With ωB97M-V//ωB97X-D3(BJ), we obtain for the electron-induced heterolytic dissociation ZrF₄(AsH₃) → ZrF₄⁻ + AsH₃⁺ in the gas phase (remark: not checked against measurements) a thermochemical threshold energy at 0 K of 9.44 eV.

With scalar-relativistic PBE0, we obtain for the isolated neutral Ar–Xe diatomic system (b = 0 trajectory on the lowest electronic state found, as a function of relative translational energy) (remark: the same calculation in r2SCAN missed its lab check on noble gases' repulsion below 80 eV) a distance of closest approach (at 1 eV) of 2.705 Å, a distance of closest approach (at 3 eV) of 2.359 Å, a distance of closest approach (at 10 eV) of 1.953 Å, a distance of closest approach (at 30 eV) of 1.562 Å, a distance of closest approach (at 100 eV) of 1.185 Å and a distance of closest approach (at 300 eV) of 0.872 Å.

With DFT-PBEsol, we obtain for the band of the symmetric N-C stretch of CH3 bonded to N (mixed with the rock of CH3 bonded to N; one mode per cell) at the reacting site after the step O-H* + SiMe2(NMe2)2 → O-SiMe2(NMe2)* + HNMe2 on low-cristobalite SiO₂(101) (single-silanol coverage: 4.9 nm⁻²) (1.6 nm² per periodic cell) (remark: such values missed their lab check in r2SCAN+rVV10; the product may have lower forms) a harmonic wavenumber of 935 cm-1.

With DFT-r2SCAN, we obtain for an O atom (bonded to 3 In; to 3 In and 1 Ga without the defect; 3.58 Å from the defect) at an O vacancy (charge +2; the missing O was bonded to 2 In, 1 Ga and 1 Zn; nearest metals Zn at 1.9 Å, Ga at 2.0 Å, In at 2.4 Å, In at 2.6 Å and Ga at 3.3 Å) in amorphous 2:1:2 indium-gallium-zinc oxide (remark: such values missed their lab check; a learned potential made the glass) a quadrupole coupling C_Q of ¹⁷O of 2.72 MHz and a field-gradient asymmetry η of 0.82.

With DD-r2SCAN, we obtain for a molybdenum-on-indium substitution (Mo_In) in bixbyite diindium trioxide (6-coordinate In site, mean In–O bond length 2.19 Å, spin-only moments 0 μB (charge +3) and 1 μB (charge +2)) a transition level above valence band (+3/+2) of 1.92 eV and a transition level below conduction band (+3/+2) of 1.60 eV.

With DFT-r2SCAN, we obtain for a-In-Ga-Zn-O (In:Ga:Zn = 3:1:2) containing an O_i defect (charge 0, as a peroxide ion, with O bonded to Zn at 2.16 Å, In at 2.21 Å, In at 2.40 Å, and O bonded to In at 2.12 Å, In at 2.25 Å) (remark: a learned potential made the glass) a O-O bond length of 1.478 Å, a highest harmonic wavenumber of the defect's atoms, with the host held of 873 cm-1 and a mean Bader charge of that O of -0.70 e.

Calculations on Cl on C's site in 4H-SiC (P63mc) (on the hexagonal site of C, net spin 0 μB at charge +1 and 1 μB at charge 0) with DFT-r2SCAN (remark: the spin is unsure) yield a mass-weighted displacement ΔQ between the charge states (+1/0) of 1.49 amu^½ Å and a largest displacement of an atom between the charge states (+1/0) of 0.26 Å.

With DFT-PBEsol, we obtain for rutile-structured TiO₂ with Ti-site co-substitution of 2 Sc and 1 W per 8-f.u. supercell (minimum-energy arrangement among those tried, cell and ions relaxed to zero stress, Imm2, a ≤ b along the undistorted rutile axes) (remark: not checked against measurements; the cell is polar, so this may be a frozen ferroelectric's response; undoped rutile TiO2 comes out much too soft; includes local shifts around the defects) an ionic polarization from formal charges of 3.7 μC/cm².